Simulation summary

rhombohedral Cu5Ag2 [R-3m] | DFT-LDA (remark: doubtful: it includes the strain energy of another functional's geometry) | formation energy 0.11 eV per atom
IrMo, thin film exposing the (110) face, around 10 Å thick, {100} surface in the parent cubic setting, substitutional Co on the outermost Ir sites | DFT (PBEsol) (remark: doubtful) | largest spin moment on one atom 0.786 μB
orthorhombic Mo2WNbSe8 [Imm2], neutral selenium vacancy (site 2 of 4), simulation box of 24 atoms | optB88-vdW (remark: doubtful: the cell's symmetry or starting geometry may have kept it from a lower structure) | density of states within about 0.4 eV of the Fermi level 0.387 states/eV per atom
quaternary Heusler MnRhCoSn [F-43m], (110) surface, 8.6 Å film | HSE06 hybrid DFT (remark: doubtful: it includes the strain energy of another functional's geometry) | surface energy 1.57 J/m²
SnGeSiO6 [P312], neutral Li interstitial, 27-atom cell, from the pure elements | LAK (remark: doubtful: it includes the strain energy of another functional's geometry) | formation energy 0.46 eV
rhombohedral ordered PbS0.5Se0.25Te0.25 [R-3m], neutral sulfur-on-selenium antisite, vs. pure elements, 32 atoms/cell | DFT (PBEsol) | formation energy 0.00 eV
cubic RuCaSrH6 [F-43m] | WC | volume 11.0 Å³ per atom
In2S2Se, isolated sheet | PBEsol+D3 | ionization potential 6.46 eV
orthorhombic TiLaO3 [Pnma], bismuth replacing titanium, sublattice concentration 1/8 | r2SCAN+SOC | density of states within about 0.4 eV of the Fermi level 0.494 states/eV per atom
rhombohedral CrTi3Cu2S8 [R-3m], neutral chromium-on-titanium antisite, simulation box of 28 atoms | r2SCAN+rVV10 (remark: not the ground state; doubtful) | spin polarisation near the Fermi level -12.44 % | net spin moment of the cell 8.421 μB
MoIr5Al4 [P4/mmm], neutral Al-on-Mo antisite, 40-atom cell, from the pure elements | r2SCAN+SOC (remark: doubtful: it includes the strain energy of another functional's geometry) | formation energy -0.12 eV
BeZn2Te3, (100) film, about 8 Å thick ({110} on the underlying cubic axes), with Se for the outermost Te | DFT-LDA | electron affinity 4.04 eV
Ni5Al3 [Cmmm] | PBEsol+DMFT | largest lasting moment of a d shell in the paramagnet 0.064 μB | largest instantaneous moment of a d shell 0.989 μB
alpha-Ta2C [P-3m1], Bi substituting for Ta, 1 in 18 | r2SCAN-L (remark: doubtful: it includes the strain energy of another functional's geometry) | substitution energy 5.56 eV
monoclinic GaSc2YN4 [Pm], neutral yttrium-on-gallium antisite, simulation box of 32 atoms | rev-vdW-DF2 | theoretical widest gap near the Fermi level 1.777 eV | theoretical gap between filled and empty levels 1.777 eV
cubic NiCu3Te4 [P-43m] | HSE06 hybrid DFT | density of states within about 0.4 eV of the Fermi level 0.546 states/eV per atom